Computed values

a-SiO2 (4.1 OH/nm²), (cyclopentadienyl)tris(dimethylamido)hafnium adsorbed on a full inhibitor layer of trimethoxy(propyl)silane (bound by Si(nPr)(OMe)3 + H* → SiC5H13O2* + CH4O; 2.8 per nm²), 1.45 nm² cell by transition-state theory on optB88-vdW//r²SCAN+rVV10 (remark: not checked against measurements; one patch of a glass that a learned potential made; the slab has a lower form; with estimated vibrations) -> log10 of the molecular desorption rate constant in s⁻¹ at 150 °C 9.0, log10 of the molecular desorption rate constant in s⁻¹ at 250 °C 11.0, log10 of the molecular desorption rate constant in s⁻¹ at 350 °C 12.3